DFT results

Crystal & Symmetry & Case & Method & Remark & Result \\
\hline
monoclinic Rb$_4$CuAu$_3$O$_8$ & Cm & at 1.5 GPa & HSE06 & doubtful: two programs disagree under PBEsol & computed band gap 2.46 eV \\
monoclinic Ta$_2$Nb$_2$C$_5$ & Cm & -2.4% biaxial strain in the (001) plane & r2SCAN & - & electronic density of states near the Fermi level (within about 0.2 eV) 0.352 states/eV per atom; ΔE vs. the undeformed cell 26.37 meV atom⁻¹; average in-plane stress (tensile positive) -14.97 GPa \\
orthorhombic NbWNi$_2$Rh$_2$ & Imm2 & - & r2SCAN & - & volume 13.7 Å3/atom \\
rhombohedral MgCd$_4$S$_3$Te$_2$ & R3m & on the lattice of MgZn4S3Te2 & PBEsol & doubtful: the gap is so narrow that the bands may be inverted & directional harmonic mean hole mass ⟨1/m$_h$*⟩⁻¹ 0.266 m₀ \\